First-principles data

With r2SCAN, we obtain for a Sn-for-Al substitution (Sn_Al) in pseudobrookite-type dialuminium titanium pentaoxide (1-in-12 replacement) an a of 3.621 Å, a lattice parameter b of 9.450 Å, a lattice constant c of 9.732 Å, an average nearest-neighbor distance at the 6-coordinate dopant site of 2.036 Å and a volumetric strain based on volume per atom of 2.547 %.

With r2SCAN, we obtain for Pd10AgAu (P4/mmm, No. 123) an a of 2.780 Å, a lattice constant c of 11.89 Å, a crystallographic density D_x of 12.38 g/cm^3, a ⟨d_NN⟩ of 2.764 Å, a mean nearest-neighbour (NN) distance of gold for a coordination number of 12 of 2.825 Å and a mean nearest-neighbour (NN) distance of silver for a coordination number of 12 of 2.825 Å.

Calculations on a Sb-for-Pb substitution (Sb_Pb) in Mg2PbMnO6 (R3, No. 146) (1-in-4 replacement) with r2SCAN yield an a of 5.172 Å, a lattice constant c of 13.86 Å, an average nearest-neighbor distance at the 6-coordinate dopant site of 2.021 Å and a volumetric strain based on volume per atom of -0.446 %.

With HSE06+D3, we obtain for Sr2SnI6 (C2/m) an a of 19.74 Å, a lattice parameter b of 4.712 Å, a lattice constant c of 9.031 Å, a crystallographic density D_x of 4.225 g/cm^3, a ⟨d_NN⟩ of 3.237 Å and a β (conventional cell) of 99.07 °.